Computed values

Crystal; Functional; Shortest bond from adsorbate C to surface Rh [Å]; Longest C-C bond length within the adsorbate [Å]
c-C(CHC)CCHCHCH/Rh(211); rev-vdW-DF2; 1.97; 1.51